beta-silicon nitride, C atom occupying a N lattice site complexed with a P atom occupying a Si lattice site, charge +1, spin 1/2, on the N site with 3 Si at a mean 1.73 Å, about Cs symmetry, nucleus: Si with 4 N at 1.73 to 1.75 Å, 3.4 Å from the atom with the most spin, mean of 2 alike
functional: DD-PBE0 on HSE06 geometries
net unpaired spin inside the atomic Voronoi polyhedron: 0.000 electrons

silicon, substitutional Au dopant complexed with a substitutional N dopant, charge +1, spin 1/2, about C1 symmetry, nucleus: Au with 3 Si at 2.42 to 2.44 Å, part of the defect, 2.42 Å from the atom with the most spin
functional: HSE06
net unpaired spin inside the atomic Voronoi polyhedron: 0.186 electrons
integrated s spin density inside the atomic PAW sphere: -0.005 electrons
N_p↑ − N_p↓ in the atom's PAW sphere: 0.090 electrons
atomic d spin population ρ_d (PAW sphere): 0.032 electrons

4H-silicon carbide, Si antisite on the C site complexed with interstitial H, 4H polytype, charge 0, spin 1/2, on the hexagonal site of C, about Cs symmetry, nucleus: Si with 3 C at 1.85 to 1.88 Å and 1 Si at 2.19 Å, 3.81 Å from the atom with the most spin
functional: DD-PBE0 on HSE06 geometries
remark: this charge is never the stable one
net unpaired spin inside the atomic Voronoi polyhedron: 0.135 electrons

sinoite (disilicon dinitride oxide), N antisite on the O site, charge 0, spin 1/2, about Cs symmetry, nucleus: Si with 1 O at 1.62 Å and 3 N at 1.72 to 1.73 Å, 3.87 Å from the atom with the most spin, mean of 2 alike
functional: PBEsol on HSE06 geometries
net unpaired spin inside the atomic Voronoi polyhedron: 0.001 electrons

α-aluminum oxide, Fe atom occupying an Al lattice site, charge 0, spin 5/2, about C3 symmetry, nucleus: Fe with 6 O at 1.92 to 2.07 Å, part of the defect and with the most spin
functional: r²SCAN on HSE06 geometries
net unpaired spin inside the atomic Voronoi polyhedron: 4.173 electrons

α-quartz silicon dioxide, O-site vacancy complexed with a Si-site vacancy, charge -1, spin 1/2, about C1 symmetry, nucleus: Si with 4 O at 1.60 to 1.62 Å, 6.52 Å from the atom with the most spin
functional: r²SCAN on HSE06 geometries
net unpaired spin inside the atomic Voronoi polyhedron: 0.001 electrons

HfO2 in Pca21, vacancy of O next to a vacancy of O, charge +1, spin 1/2, on the O site with 3 Hf at a mean 2.10 Å and the O site with 4 Hf at a mean 2.18 Å, about C1 symmetry, nucleus: Hf with 6 O at 2.03 to 2.20 Å, 5.12 Å from the atom with the most spin
functional: HSE06
remark: the electron may be partly the host's own
net unpaired spin inside the atomic Voronoi polyhedron: 0.028 electrons
N_p↑ − N_p↓ in the atom's PAW sphere: 0.001 electrons
atomic d spin population ρ_d (PAW sphere): 0.009 electrons

HfSiO4 in I41/amd, vacancy of Hf, charge -3, spin 1/2, about Cs symmetry, nucleus: Si with 4 O at 1.58 to 1.66 Å, 3.24 Å from the atom with the most spin
functional: DD-PBE0 on HSE06 geometries
remark: this charge is never the stable one
net unpaired spin inside the atomic Voronoi polyhedron: 0.000 electrons